DFT results

When an O atom (neighbours Ga at 1.89 Å (which has 4 O), Ga at 1.91 Å (5 O), Zn at 2.04 Å (4 O), In at 2.42 Å (5 O)) in low-density non-crystalline InGaZnO$_4$ (mass density 5.24 g/cm³) (pristine, quenched model 2, 1 eV broadening, energies calibrated against the measured ZnO peak) is calculated with r²SCAN with half a core hole (remark: not checked against measurements; a learned potential made the glass), the O K-edge XANES peak height (absolute cross section, peak 1 of 3) is 1.31 Mb, the O K-edge XANES peak height (absolute cross section, 2nd of 3 peaks) is 1.27 Mb and the photoabsorption cross-section σ at the 3rd of 3 O K-edge peaks is 0.69 Mb. When an O atom (neighbours Zn at 1.97 Å (which has 4 O), In at 2.13 Å (6 O), Zn at 2.13 Å (4 O), In at 2.15 Å (5 O); 2.89 Å from the defect) at an O vacancy (charge +2; the missing O was bonded to 2 Ga and 1 Zn; nearest metals Zn at 2.1 Å, Ga at 2.3 Å, Ga at 2.8 Å, Zn at 3.1 Å and In at 3.1 Å) in amorphous In-Ga-Zn oxide (In:Ga:Zn = 2:1:2) (1 eV broadening, energy scale calibrated to ZnO's measured peak) is calculated with r²SCAN with half a core hole (remark: not checked against measurements; a learned potential made the glass), the O K-edge XANES peak height (absolute cross section, peak 1 of 2) is 1.01 Mb and the O K-edge XANES peak height (absolute cross section, 2nd of 2 peaks) is 0.97 Mb. We ran LAK with a full core hole on r²SCAN geometries on an O atom (neighbours In at 2.08 Å (which has 5 O), In at 2.11 Å (6 O), In at 2.16 Å (6 O)) in amorphous In-Ga-Zn-O (In:Ga:Zn = 10:1:1) (pristine, quenched model 2, 1 eV broadening, energies calibrated against the measured ZnO peak) (remark: not checked against measurements; a learned potential made the glass) and found that its O K-edge XANES peak height (absolute cross section, peak 1 of 2) is 0.95 Mb and its O K-edge XANES peak height (absolute cross section, 2nd of 2 peaks) is 0.85 Mb.